compound & space group & case & theory & remark & result \\
\hline
RuAgBi₂O₆ & R3 & - & N12 & doubtful: the moment doesn't fit the electron count, so bands are partly filled on this k-mesh & theoretical HOMO-LUMO energy gap ΔEHL 0.000 eV \\
BaO6Br2 & C2/c & (010) surface, 8.1 Å film & MACE-MPA-0 (machine-learned potential) & - & surface energy σ 0.32 J m⁻² \\
HfZrMoZn & F4̄3m & (110) surface plane, 9.3 Å thick film & optB86b-vdW & - & work function Φ 4.33 eV \\
Co₃Cu₃S₈ & R3̄m & Fe dopant on a Cu site (FeCu) (6-fold site), 1 of 6 replaced & MACE-MPA-0 (machine-learned potential) & - & ΔE_sub -1.40 eV \\